First-principles data

Task: estimate the DFT-r2SCAN result for Sr4AlSbO8 [C2/m].
Answer: energy of formation -2.86 eV per atom